Simulation summary

Compound, Space group, Case, Functional, Remark, Result
hafnium zirconate (HfZrO4), "Pc, monoclinic", "Cr(Hf), spin magnetic moments of 3 and 4 μB in charge states -1 and -2, respectively", HISS, this method missed its lab check, trap level Et − Ev (-/2-) 4.62 eV; trap depth Ec − Et (-/2-) 1.88 eV
alpha-aluminium oxide, "R-3c, rhombohedral", "Ta(i), ground-state structure at each charge state q", HSE, the same atoms are lower as another defect; a doubtful state; not checked against measurements, trap level Et − Ev (4+/3+) 3.85 eV; rate of change with pressure of ET − EV for the (+4/+3) level 3 meV/GPa; pressure coefficient of EC − ε(+4/+3) 49 meV/GPa
monoclinic hafnium dioxide, -, "Ca(Hf)-V(O) complex, O site type: 3 × Hf at mean 2.08 Å, spin polarization 1 μB at q = -1 and 0 μB at q = -2, metastable minimum used for q = -2", HISS, this method missed its lab check, trap level Et − Ev (-/2-) 5.65 eV; trap depth Ec − Et (-/2-) 0.92 eV
Cs adatom on a freestanding 2H-MoS2 monolayer, -, -, HSE, "a shallow level, mostly set by the cell's size; depends on the cell's size; such values missed their lab check", trap level Et − Ev (+/0) 1.78 eV; trap depth Ec − Et (+/0) 0.44 eV; (+1/0) transition level referenced to vacuum -4.59 eV
tetragonal GaAlSb2, "P-4m2, tetragonal", "H(Sb), chemically ordered alloy", r2SCAN+rVV10 with HSE06 band edges, "spin-orbit coupling matters here, and is left out", trap level Et − Ev (0/2-) 0.68 eV; trap depth Ec − Et (0/2-) 0.42 eV
c-indium sesquioxide, -, "Te(O), spin magnetic moments of 0 and 1 μB in charge states +4 and +3, respectively", HISS, it has rearranged away from the named sites; one charge is never the lowest (negative U); this method missed its lab check, trap level Et − Ev (4+/3+) 2.60 eV; trap depth Ec − Et (4+/3+) 0.95 eV
diamond cubic elemental silicon, -, "S(Si)-Cl(i) complex, ground-state structure at each charge state q", r²SCAN, -, trap level Et − Ev (+/0) 0.63 eV; rate of change with pressure of ET − EV for the (+1/0) level 17 meV/GPa; pressure coefficient of EC − ε(+1/0) -35 meV/GPa
cubic Zn4SeS3, "P-43m, cubic", "Sn(Se), chemically ordered alloy", HSE, the host's gap may be too narrow, trap level Et − Ev (4+/+) 0.78 eV; trap depth Ec − Et (4+/+) 2.25 eV; trap level Et − Ev (+/0) 1.47 eV; trap depth Ec − Et (+/0) 1.56 eV; trap level Et − Ev (0/-) 2.09 eV; trap depth Ec − Et (0/-) 0.94 eV
cubic scandium(III) oxide, -, Ti(i), G₀W₀@r2SCAN + r2SCAN relaxation energies, a lower state may be missing; less sure for a partly filled d or f shell; a charge may not be stable; the host's gap may be too narrow; a doubtful quasiparticle; not converged with the cell's size; not checked against measurements, trap level Et − Ev (-/2-) 6.05 eV
monoclinic indium gallium zinc oxide (InGaZnO4), "P2/m, monoclinic", "Al(Ga)-V(Ga) complex, cation-ordered structure, total magnetic moment 1 μB for q = 0 and 0 μB for q = -1", r²SCAN, the spin is unsure; one charge is never the lowest (negative U); this method missed its lab check, trap level Et − Ev (0/-) 0.81 eV; trap depth Ec − Et (0/-) 0.98 eV
sphalerite zinc telluride, -, "V(Zn)-H(i) complex, ground-state structure at each charge state q", r²SCAN, not checked against measurements, trap level Et − Ev (0/-) 0.06 eV; rate of change with pressure of ET − EV for the (0/-1) level -7 meV/GPa; pressure coefficient of EC − ε(0/-1) 108 meV/GPa
tetragonal Al2SbAs, "P-4m2, tetragonal", "Ge(Sb), chemically ordered alloy", DD-RSH-CAM, "not converged with the cell's size; spin-orbit coupling matters here, and is left out; this method missed its lab check", trap level Et − Ev (0/-) 0.29 eV; trap depth Ec − Et (0/-) 1.13 eV